Simulation summary

α-cristobalite SiO2(101) slab bearing 4.9 single silanols (≡Si-OH) per square nanometer of surface, band of the Si-O stretch of O bonded to Hf and Si (mixed with the Hf-O stretch of O bonded to Hf and Si; one mode per cell) at the reacting site before the step O-HfBr3* + H2S → O-HfBr2(SH)* + HBr (earlier: HfBr4 binds at O-H and loses Br as HBr), 1.6 nm² supercell; DFT (PBEsol); mean bond length ⟨r⟩ of the stretching bonds 1.630 angstrom